Computed values

Crystal, Symmetry, Case, Theory, Remark, Result
LaLuO3, P3m1, +4.5% shear strain between [0001] and [1-100], CHGNet 0.3.0 (machine-learned potential), -, strain energy 4.826 meV/atom; σ_shear 2.126 GPa
Pb3Sn3S5Se, Cm, -3% biaxial strain in the (001) plane, LDA, "doubtful: the cells may differ in a second way, such as a distortion that only some of them made, so their differences needn't come from the stated change", strain energy 13.35 meV/atom